Calculated properties

Formula & Space group & System & Theory & Static dielectric constant ε$_{0}$ \\
\hline
K$_{2}$BrCl & P4/mmm & 1/1 superlattice & DFT (r2SCAN) & 5.1 \\